Calculated properties

When initially bare 4H-SiC(11-20), after adsorbing 22.4 F per nm² (1.07 nm² cell) is calculated with r²SCAN+rVV10 (remark: a rebuilt layer, which a real surface needn't reach; this method missed its lab check on level shifts), the highest occupied level of the slab's upper half (relative to vacuum) is -6.85 eV and the lowest unoccupied level of the slab's upper half (relative to vacuum) is -4.74 eV.

When monolayer H-terminated Si(111) (one H per top Si atom) after uptake of a further 3.5 H atoms per nm² (1.15 nm² slab cell) is calculated with HSE06//r²SCAN+rVV10 (remark: a rebuilt layer, which a real surface needn't reach; r2SCAN+rVV10 missed its lab check on level shifts), the highest occupied level of the slab's upper half (relative to vacuum) is -5.20 eV and the lowest unoccupied level of the slab's upper half (relative to vacuum) is -3.40 eV.